Computed values

Compound	Space group	Case	Method	Result
CoAuBi3	P21/m	+2% biaxial strain in the (001) plane	PET-OMat-S (machine-learned potential)	strain energy 4.361 meV/atom; avg. in-plane stress (+ = tension) 1.339 GPa
SnCdK₂S₄	C2	under uniaxial strain of +0.8% in the [010] direction	PBEsol	strain energy 0.045 meV/atom; σ (uniaxial, tension positive) 0.065 GPa
ZrHgCu₂Se₂Te₂	Fmm2	+2% biaxial strain in (100), no Poisson relaxation	PBEsol	strain energy 8.267 meV/atom; avg. in-plane stress (+ = tension) 2.405 GPa
ordered MgS₀.₈Te₀.₂	I4̄m2	+1% isotropic strain within the (001) plane	SG4	strain energy 0.506 meV/atom; avg. in-plane stress (+ = tension) 0.330 GPa